Simulation summary

Sr5As2O2 [Pbam] by r2SCAN → enthalpy of formation -2.07 eV atom⁻¹
TiGa3Si2 [P6/mmm] by r2SCAN → enthalpy of formation -0.02 eV atom⁻¹
MnHfN2 [I4_1/amd] by r²SCAN+U → enthalpy of formation -1.30 eV atom⁻¹
Mn2AlSn3Si3 [I4mm] by r2SCAN → enthalpy of formation -0.04 eV atom⁻¹
Mo3C2P [P-6m2] by r2SCAN → enthalpy of formation -0.23 eV atom⁻¹
V5Se6 [P-31m] by r²SCAN+rVV10 → enthalpy of formation -1.05 eV atom⁻¹
Lu2In3P5 [P2/m] by r²SCAN+rVV10 → enthalpy of formation -0.79 eV atom⁻¹
Sc2Si2N4Se [P-3] by r²SCAN+rVV10 → enthalpy of formation -1.60 eV atom⁻¹
Zr2(PO2F2)2(PO3F)(PO4)F [P2_1/m] by r²SCAN+rVV10 → enthalpy of formation -2.98 eV atom⁻¹
Mn2NbAl [Fm-3m] by PBEsol → enthalpy of formation -0.23 eV atom⁻¹
ZrTa5C2 [P4/mmm] by r2SCAN → enthalpy of formation -0.36 eV atom⁻¹
LaAl3Te6 [P2/c] by r²SCAN+rVV10 → enthalpy of formation -0.86 eV atom⁻¹
Nb7Ge3 [Pnma] by r2SCAN → enthalpy of formation -0.47 eV atom⁻¹
Sn3Se7 [P-1] by r²SCAN+rVV10 → enthalpy of formation -0.38 eV atom⁻¹
MgHfZn2 [I4/mmm] by PBEsol → enthalpy of formation -0.18 eV atom⁻¹
Ag3SbO3 [P-31m] by r²SCAN+rVV10 → enthalpy of formation -0.83 eV atom⁻¹
V3W5Cu2 [P21/m] by r2SCAN → enthalpy of formation -0.05 eV atom⁻¹
orthorhombic lithium gallium sulfide by r²SCANh → enthalpy of formation -1.22 eV atom⁻¹
CuAl2SbO6 [P-1], no spin by r²SCAN+rVV10 → enthalpy of formation -2.31 eV atom⁻¹
Ca2NiMoO6 [Cmc2_1] by r²SCAN+U → enthalpy of formation -2.33 eV atom⁻¹
MgBe7S8 [C2] by r2SCAN → enthalpy of formation -1.24 eV atom⁻¹
Cu2Mn3Se4 [P-43m] by r2SCAN → enthalpy of formation -0.63 eV atom⁻¹
ScGeNbO6 [Pnc2] by r2SCAN → enthalpy of formation -2.78 eV atom⁻¹
ScNbF7 [C2/m] by r²SCAN+rVV10 → enthalpy of formation -3.71 eV atom⁻¹